First-principles data

With vdW-DF-cx, we obtain for trigonal In₆PAs₂Sb₃ [P3m1] a calculated gap between filled and empty levels of 0.000 eV.